Computed values

PET-MAD-S 1.6 (machine-learned potential) gives CdCaC4N4S4 (C2, No. 5) a cell volume per atom of 20 Å^3/atom.

PET-OMat-S (machine-learned potential) predicts that Ga2CuAu2 (Fmm2, No. 42) has a cell volume per atom of 17 Å^3/atom.

r2SCAN gives Ca6LiNa2N3Te3 (C2/m, No. 12) a cell volume per atom of 22 Å^3/atom.

SevenNet-l3i5 (machine-learned potential) gives Cu5Co3 (P2/m, No. 10) a cell volume per atom of 11 Å^3/atom.